Calculated properties

PtRh2LaB (space group P4/mmm); DFT-PBEsol (remark: without LO-TO splitting); top zone-centre optical mode: 552 cm-1
InSr2Ba (space group I4/mmm); HISS; D(E) averaged from about 0.2 eV below to about 0.2 eV above E_F: 0.693 states/eV per atom; modulus of rigidity (Hill average): 10.25 GPa; modulus of elasticity (Hill average): 25.22 GPa; elastic tensor component C11: 31.66 GPa; elastic tensor component C12: 5.82 GPa; elastic tensor component C13: 11.89 GPa
chromic fluoride (space group R-3c); PBEsol+DMFT; largest screened d-shell local moment in the paramagnetic phase: 2.938 μ_B; maximum instantaneous local moment of a d shell: 3.020 μ_B
Hf3BN2 (space group Immm), -2.25% biaxial strain in the (001) plane; DFT-PBEsol (remark: without LO-TO splitting); top zone-centre optical mode: 715 cm-1
rock-salt germanium(II) selenide (space group Fm-3m); DFT (r2SCAN); ρ_calc: 5.675 g/cm³; mean nearest-neighbor separation: 2.810 Å; lattice parameter a: 5.619 Å; average distance from the Se site to its 6 nearest neighbors: 2.810 Å [expt.: a = 5.73 Å (high-temperature cubic B1); GeSe (Pnma): density = 5.6 g/cm³]
Au2Ca2AsP (space group P3m1), [0001], [11-20] shear strain component = +3.6%; DFT-PBEsol; lowest ω_opt(Γ) (< 0 if imaginary): 19.97 cm-1
CsCl-type AlPd; MS1; ΔH_f: -1.01 eV/atom [expt.: AlPd (phase not stated): formation enthalpy = -180 kJ/mol]
Pb2OFI (space group Cmme); MS1; ΔH_f: -1.39 eV/atom
NiAg (space group Pm-3m); DFT-PBEsol; V/N: 13.5 Å³/atom
SnPb4Te5 (space group R-3m); DFT (r2SCAN); V/N: 34.4 Å³/atom
AlGa2PSb2 (space group P3m1), +2% (10-10) biaxial strain; HISS; E_strained − E_unstrained: 9.088 meV atom⁻¹; ⟨σ_∥⟩ (tension positive): 2.755 GPa
Cd6ZnSe3Te4 (space group R3m); TM (remark: doubtful: it includes the strain energy of another functional's geometry); ΔH_f: -0.40 eV/atom
CdAsO2Cl (space group P21/m); DFT-PBEsol (remark: without LO-TO splitting); top zone-centre optical mode: 642 cm-1
NbFr2SeCl5 (space group I4mm), ε_[001] = +3%, uniaxial; hybrid DFT (HSE06); theoretical band-gap energy: 2.70 eV
CoIrSrB2 (space group I-4m2); DFT (r2SCAN); lowest ω_opt(Γ) (< 0 if imaginary): 103.3 cm-1
SrBaSeSO8 (space group P3m1), -1% (10-10) biaxial strain; PET-OMAD-S (machine-learned potential); E_strained − E_unstrained: -0.303 meV atom⁻¹; ⟨σ_∥⟩ (tension positive): -0.518 GPa
Zr3SeTe5 (space group P3m1); r2SCAN+D3(BJ) (remark: without LO-TO splitting); top zone-centre optical mode: 234 cm-1
B3P2Sb (space group P-4m2); r2SCANh; theoretical band-gap energy: 0.85 eV
MoVNb2 (space group F-43m); DFT-PBEsol; theoretical band-gap energy: 0.00 eV
chalcopyrite CGSe; hybrid DFT (HSE06); theoretical E_g^dir: 1.378 eV [expt.: band gap = 1.7 eV (chalcopyrite, 298 K)]
AlAg2LaMg (space group I-4m2); DFT (r2SCAN); V/N: 22.7 Å³/atom
InAgSn (space group P4/nmm); DFT-PBEsol; D(E) averaged from about 0.2 eV below to about 0.2 eV above E_F: 0.352 states/eV per atom; direction-averaged Drude plasma frequency: 7.014 eV; ab-plane unscreened plasma frequency: 7.750 eV; c-axis Drude plasma frequency: 5.239 eV; directionally averaged resistivity–mean free path product: 11.91 10⁻¹⁶ Ω m²; basal-plane resistivity scaling figure of merit (ρ_0λ): 9.820 10⁻¹⁶ Ω m²
Rb2NaZrOF5 (space group I4mm); DFT-PBEsol; electron effective mass: 0.96 m_e
PtSnS2SeTe (space group P1); optB88-vdW (remark: doubtful: it includes the strain energy of another functional's geometry); Pt2S2SeTe–Sn2S2SeTe mixing energy (Pm endmembers as reference): -11.73 meV atom⁻¹